[PET-OMAD-S (machine-learned potential)] In3NPSb (Cm): G_VRH = 17.66 GPa, Young's modulus (Voigt–Reuss–Hill average) = 48.31 GPa, Poisson's ratio (Voigt–Reuss–Hill average) = 0.368, longitudinal wave velocity of the polycrystalline aggregate = 3.820 km s⁻¹, transverse elastic wave velocity in the polycrystal = 1.745 km s⁻¹, Debye temperature derived from elastic moduli = 201.9 K
[r²SCAN] intermetallic Pd2Ag5 (C2/c), (001) surface plane, 3.7 Å slab: nearest-neighbor distance averaged over all atoms = 2.711 Å, film thickness t from the outermost nuclear positions = 3.091 Å, minimum atomic pair distance r_min = 2.662 Å
[r²SCAN] Zr3AlCN (P-3m1), Hf_Zr (next to 3 C), 1/18 substitution: a = 3.288 Å, lattice constant c = 19.75 Å, mean dopant-site bond length (CN = 3) = 2.215 Å, relative change in volume per atom = -0.279 %
[PBEsol] intermetallic LaRh2Zn3 (P6/mmm): electronic density of states near the Fermi level (within about 0.4 eV) = 0.539 states/eV per atom
[SevenNet-0+D3(BJ) (machine-learned potential)] calcium bismuth sulfide CaBi2S4 (R-3m), isolated sheet, 2 monolayers: cleavage energy = 0.3 J/m^2
[PBEsol] ordered Mg0.25Zn0.25Hg0.5S0.25Te0.75 (Amm2): mass density = 6.257 g/cc, nearest-neighbor distance averaged over all atoms = 2.619 Å, a = 4.369 Å, cell length b = 8.906 Å, lattice constant c = 12.35 Å, avg. distance from Zn to its 4 NNs = 2.586 Å
[PET-MAD-S 1.6+D3(BJ) (machine-learned potential)] ordered Hg0.5Zn0.5S0.5Se0.5 (Cm): E_form = -0.6 eV atom⁻¹
[TASK] ordered Ta0.5Nb0.5SiP (P4mm): electronic density of states near the Fermi level (within about 0.4 eV) = 0.191 states/eV per atom
[rVV10] zirconium fluoride ZrF4 (Ccce), isolated sheet, 1 ML: electron affinity (EA) = 4.5 eV
[r²SCAN] IrCuAl2 (Cmme): average volume per atom = 13 A^3/atom
[r²SCAN] ordered Cd0.25Hg0.75S0.5Te0.5 (R3m), Hg_Cd⁰, 32 atoms/cell: average outward displacement of the defect's nearest neighbors = 0.005 Å, max. displacement of host atoms = 0.025 Å
[HISS] francium magnesium fluoride Fr2MgF4 (I4/mmm) (remark: doubtful): directional harmonic mean hole mass ⟨1/m_h*⟩⁻¹ = 1.773 m0
[vdW-DF2] intermetallic In4Sn5 (I4/mmm), Ga_Sn (next to 8 In and 4 Sn), 1/15 substitution (remark: doubtful: it includes the strain energy of another functional's geometry): substitutional energy = 0.0 eV
[PBEsol] La5Si2Sb (Fmmm): electronic density of states near the Fermi level (within about 0.4 eV) = 1.188 states/eV per atom
[HSE06] SrPb2V2O8 (R-3m): mass density = 6.452 g/cc, nearest-neighbor distance averaged over all atoms = 1.878 Å, a = 5.695 Å, lattice constant c = 20.12 Å, avg. distance from Pb to its 10 NNs = 2.791 Å
[WC] magnesium cadmium mercury telluride MgCd5HgTe7 (P1), Bi_Te (site 5 of 7), 1/14 substitution (remark: doubtful: it includes the strain energy of another functional's geometry): substitutional energy = 1.9 eV
[SOGGA] hafnium nitride Hf6N5 (C2/m), (110) surface plane, 4.6 Å slab (remark: doubtful: it includes the strain energy of another functional's geometry): surface energy σ = 2.6 J/m^2
[r²SCAN] ordered Ta0.25Nb0.75W0.75Mo0.25 (R3m), V_Nb⁰ (next to 3 Mo, 6 Nb, 1 Ta and 4 W), 32 atoms/cell: electronic density of states near the Fermi level (within about 0.4 eV) = 0.741 states/eV per atom
[HSE06] hafnium telluride Hf2Te (C2/m), (100) surface plane, 15.1 Å slab (remark: doubtful: it includes the strain energy of another functional's geometry): surface energy σ = 0.9 J/m^2
[SCAN+rVV10] magnesium platinum zinc germanide MgPt4Zn2Ge (P4/mmm), Ni_Zn (next to 4 Ge and 8 Pt), 25% Ni-doped: electronic density of states near the Fermi level (within about 0.4 eV) = 0.320 states/eV per atom, spin polarization near E_F = -25.75 %, net spin magnetisation per cell = 1.037 μ_B, highest spin magnetic moment among all atomic sites = 0.830 μ_B
[r2SCAN+D3(BJ)] cubic NaO3Cl, (001) surface plane, 9.9 Å slab: electron affinity (EA) = 1.0 eV
[PBEsol] Hf2Zr3C5 (C2/m), (100) surface, 14.2 Å film: work function = 3.6 eV
[OFR2] CaPt2 (P63/mmc), neutral B interstitial, 36-atom cell, Pt-rich (remark: doubtful: it includes the strain energy of another functional's geometry): formation energy = 0.8 eV
[HSE12s] Pd2Te3 (R-3m), neutral Pd-on-Te antisite (3-fold site), 35-atom cell: electronic density of states near the Fermi level (within about 0.4 eV) = 0.450 states/eV per atom